Simulation summary

wurtzite AlN (P63mc), vacancy of Al, charge -2, spin 1/2, about Cs symmetry, nucleus: Al with 4 N at 1.80 to 1.93 Å, 3.76 Å from the atom with the most spin, mean of 4 alike
functional: r²SCAN on HSE06 geometries
²⁷Al C_Q: -8.98 MHz
spin-up minus spin-down electron count in the atom's Voronoi cell: -0.001 electrons

α-Al₂O₃, nitrogen dopant on an oxygen site paired with an aluminum vacancy (N_O–V_Al), charge -3, spin 1/2, about C1 symmetry, nucleus: Al with 6 O at 1.91 to 1.92 Å, part of the defect, 3.71 Å from the atom with the most spin
functional: HSE
²⁷Al C_Q: 3.88 MHz
nuclear quadrupole coupling asymmetry η: 0.10
spin-up minus spin-down electron count in the atom's Voronoi cell: 0.000 electrons